First-principles data

- an In dangling bond (backed by two As and two O) near the interface of Al2O3 on In-terminated InAs(001), 1.0 Å into the InAs from interface 1, the upper cation-terminated (001) face of InAs against Al2O3, total charge 0, reaction: In• + H2O → In-OH + H: LC-ωPBE (remark: one path at one site in one model; the released atom ends up bonded, not free; the end is hardly a minimum; the climb out of an intermediate well exceeds this barrier; more than one step, with one saddle converged; not checked against measurements) reverse barrier 0.07 eV